DFT results

- As<sub>2</sub>Ga<sub>5</sub>P<sub>2</sub>Sb (space group #119): PET-OMAD-S+D3(BJ) (machine-learned potential) heat of formation -0.2 eV per atom
- AlAs<sub>4</sub>B<sub>3</sub> (space group #44): PBE+D3(BJ) volume per atom 19 Å^3/atom
- GeO<sub>6</sub>SiZr (space group #3): PBEsol electron band mass 0.80 m₀
- NS<sub>3</sub>Zn (space group #12): PBE+D3(BJ) mean first-shell distance ⟨R⟩ for the S site 1.710 Å
- cesium strontium chloride (space group #1), [100]–[010] shear strain: +2.25%: PBE ΔE vs. the undeformed cell 0.372 meV/atom, tangential stress 0.139 GPa
- B<sub>3</sub>N<sub>2</sub>P (space group #44): PBEsol0 theoretical direct gap E<sub>g</sub>,dir 2.291 eV
- PbFCl-type zirconium oxysulfide, +0.75% isotropic strain within the (001) plane: r2SCAN electron band mass 0.45 m₀
- GeO<sub>8</sub>Ta<sub>3</sub> (space group #121): PBEsol softest optical mode frequency at q = 0 (negative if unstable) -111.8 cm⁻¹
- Mn<sub>2</sub>NaO<sub>6</sub>Y (space group #31): PBE+U total magnetic moment per atom 0.6 Bohr magnetons per atom
- SnSi3C4 (space group P3m1), +1.5% biaxial strain in the (0001) plane: PBEsol strain component in the direction normal to (0001) -0.377 %
- GaSe, sheet: PBE average in-plane Young's modulus of the sheet 66.33 N/m
- SnCdSTe (space group R3m): PET-OMat-S (machine-learned potential) softest optical mode frequency at q = 0 (negative if unstable) 58.16 cm⁻¹